Task: estimate the r²SCAN+rVV10 result for the reaction Hf(NMe2)4 → Hf(NMe2)3* + NMe2* (Hf(NMe2)4 = tetrakis(dimethylamido)hafnium) at a full inhibitor layer of acetic acid (bound by AcOH → C2H3O* + O* + ½ H2; 3.9 per nm²) on clean Mo(110) surface (slab cell with a surface area of 1.54 nm²) (remark: not checked against measurements; an unconfirmed saddle).
Answer: energy of the transition state with respect to the separated reactants -0.34 eV, activation barrier from the adsorbed state 0.60 eV and ETS(inhibited) − ETS(uninhibited), each at its best site 2.86 eV

Q: What does TASK give for O_i near the a-HfO2/a-In3GaZn2O8 interface (5.8 Å into the amorphous In3GaZn2O8 from interface 2, bonded to 1 O at charge +2, bonded to 1 Ga + 2 In + 1 Zn at charge -2) (remark: one site in one model; the defect moves or rebonds away from this site; not converged with the cell's size; the same calculation in HSE06 missed its lab check)?
A: The defect effective U parameter centered on charge state 0 is 1.36 eV and the defect effective U parameter centered on charge state -1 is -0.30 eV.

Q: What does PBEsol ΔSCF on HSE06 geometries give for a Si atom (bonded to 3 O at 1.63 to 1.66 Å and 1 Si at 2.42 Å; 0.0 Å from the defect's centre; at the interface) at a Si dangling bond (backed by two O and one Si) (charge +1; at the interface) in a stack of structural model 2 of SiO2 on (001)-oriented Si (remark: atoms' shifts narrowly missed their lab check; one small model of the interface; the defect has rebonded away from its first site; the frozen core made Si's shifts 12% too large in test molecules)?
A: The Si 2p core-level shift (CLS) referenced to the same atom in the defect-free cell is 0.89 eV, the contribution of initial-state effects to the silicon 2p XPS shift compared with the same atom without the defect is 0.90 eV and the Si 2p ΔBE, final-state part (with defect minus without, same atom) is -0.01 eV.

Q: What does HSE give for a Ti_Si center in disilicon dinitride oxide (Cmc2_1) (charge -2, spin 1, about C1 symmetry, nucleus: Si with 1 O at 1.64 Å and 3 N at 1.65 to 1.75 Å, 3.07 Å from the atom with the most spin) (remark: this charge is never the stable one; the ground state is unsure)?
A: The Voronoi atomic spin population ρ is 0.011 electrons, the PAW-sphere s spin population of the atom is 0.005 electrons, the l = 1 component of the spin population in the atom's PAW sphere is 0.004 electrons and the d contribution to the site's PAW-sphere spin magnetisation is 0.002 electrons.

Q: What does r²SCAN+rVV10//rev-vdW-DF2 give for Si-terminated C49-TiSi2(021) (lattice parameters a < c < b) covered with atomic fluorine (lateral cell area: 1.36 nm²) (remark: not checked against measurements; the surface itself rearranges)?
A: The average formation energy per adsorbate with respect to F2 gas, 9.6 adsorbates/nm² is -4.25 eV and the average formation energy per adsorbate with respect to F2 gas, 11.1 adsorbates/nm² is -4.27 eV.

Task: estimate the r²SCAN+rVV10//rev-vdW-DF2 result for CH3N(CH2)CH2C(CH3)(O)O on the (111) surface of copper (remark: the same calculation in rev-vdW-DF2 missed its lab check).
Answer: E_form using CH4, NH3, H2O and H2 gases as references 5.86 eV

Q: What does PBE0-D3(BJ)//ωB97X-D3(BJ) give for dissociative electron attachment to gas-phase RuF3 yielding RuF2⁻ + F (remark: not checked against measurements)?
A: The thermochemical threshold at 0 K is 1.34 eV.

Q: What does RPBE//rev-vdW-DF2 give for atomic Sc adlayer on Al/Sc-terminated Al3Sc(111) (lateral cell area: 1.16 nm²) (remark: not checked against measurements)?
A: The average formation energy per adsorbate with respect to solid Sc, 0.9 adsorbates/nm² is 0.41 eV, the average formation energy per adsorbate with respect to solid Sc, 8.6 adsorbates/nm² is 0.03 eV, the average formation energy per adsorbate with respect to solid Sc, 10.3 adsorbates/nm² is 0.02 eV, the average formation energy per adsorbate with respect to solid Sc, 11.2 adsorbates/nm² is 0.10 eV and the average formation energy per adsorbate with respect to solid Sc, 13.8 adsorbates/nm² is 0.34 eV.

Task: estimate the HSE result for a Zr_Al center in wurtzite aluminum nitride (lowest-energy configuration for each charge state) (remark: not checked against measurements).
Answer: E(-/0) - E_VBM 5.22 eV, pressure dependence of the (0/-1) level above EV, d(ET − EV)/dP 9 meV/GPa and ∂(E_CBM − ε(0/-1))/∂P 35 meV/GPa

Q: What does B2GP-PLYP-D3(BJ)//ωB97X-D3(BJ) give for the gas-phase dissociative ionization e⁻ + Rh(MeCp)(CO)2 → Rh(CO)2 + MeCp⁺ + 2 e⁻ (remark: not checked against measurements; a ground state's spin is unsure)?
A: The thermochemical threshold at 0 K is 11.97 eV.

Q: What does transition-state theory on rev-vdW-DF2//r²SCAN+rVV10 give for the reaction O-H* + Hf(MeCp)2Me2 → O-Hf(MeCp)2Me* + CH4 (Hf(MeCp)2Me2 = dimethylbis(methylcyclopentadienyl)hafnium) at a full inhibitor layer of bis(dimethylamino)dimethylsilane (bound by SiMe2(NMe2)2 + H* → SiC4H12N* + C2H7N; 2.1 per nm²) on OH-terminated amorphous SiO2 (4.1 OH nm⁻²) (supercell area 1.45 nm², p_gas = 10 Pa) (remark: not checked against measurements; one patch of a glass that a learned potential made; the slab has a lower form; with estimated vibrations)?
A: The log10 of the net rate per site in s⁻¹ at 150 °C, ignoring competing reactions is -14.5, the log10 of the net rate per site in s⁻¹ at 250 °C, ignoring competing reactions is -12.3 and the log10 of the net rate per site in s⁻¹ at 350 °C, ignoring competing reactions is -10.8.

Q: What does LC-ωPBE-D3(BJ)/SMD//B3LYP-D4 give for the aqueous cleavage of the Ge-Si bond of GeH-Si at a corner of a ten-atom cage cut from silicon and capped with H, as on a (111) face, with Si elsewhere (a cluster model of SiGe) by water (3 further explicit waters, in pure water, direct path with no adduct) (remark: this method missed its lab check; in ωB97M-V/SMD it lies below a neighboring minimum, so is no barrier from that side)?
A: The ΔG‡(TS2, H transfer) measured from the separated reactants at 25 °C is 183.2 kJ/mol.

Task: estimate the DD-RSH-CAM result for a Fe_Ga center in indium gallium zinc oxide (R3m) (remark: less sure for a partly filled d or f shell; the host's gap may be too wide; this method missed its lab check).
Answer: E(0/+) - E_VBM 1.24 eV and E_CBM - E(0/+) 3.23 eV

Q: What does RPBE//r²SCAN+rVV10 give for the reaction Y(OCH3)2* + F* + Si(CH3)3(OCH3)(g) → Y(OCH3)3* + SiF(CH3)3(g) at a top Y atom (originally bonded to 8 F) on (010)-oriented YF3 surface (A = 1.66 nm² per surface cell) (remark: not checked against measurements; a state may be metastable)?
A: The reaction energy of the ligand's uptake is 0.80 eV.

Q: What does r²SCAN+rVV10 give for tricarbonyl(trimethylenemethane)ruthenium adsorbed on clean Ru(0001) surface (slab cell with a surface area of 1.01 nm²) (remark: the adsorbed molecule has a nearly broken bond)?
A: The minimum C(molecule)–Ru(surface) distance is 2.00 Å, the closest-contact distance r_min from adsorbate Ru to surface Ru is 2.66 Å, the minimum O(molecule)–Ru(surface) distance is 2.19 Å, the largest Ru-C bond stretch on adsorption is 61 % and the net QTAIM (Bader) charge of the adsorbed species is -1.39 e.

Task: estimate the r²SCAN result for an O atom (bonded to 4 Zn; 3.51 Å from the defect) at an O vacancy holding one H (charge +1; as H on metal; the missing O was bonded to 4 Zn; nearest metals Zn at 1.7 Å, Zn at 2.1 Å, Zn at 2.8 Å, Zn at 3.2 Å and Zn at 3.6 Å) in Ga-Zn-O in the amorphous phase (Ga:Zn at. ratio 1:5) (remark: not checked against measurements; a learned potential made the glass; includes a lasting rearrangement of the glass; without the cell's charged background, about 0.2 eV higher per unit of positive charge; with the core hole its sign may differ).
Answer: initial-state O 1s core-level binding energy shift relative to the O average in the defect-free film -0.16 eV and initial-state O 1s core-level binding energy shift relative to the same atom in the defect-free structure -0.17 eV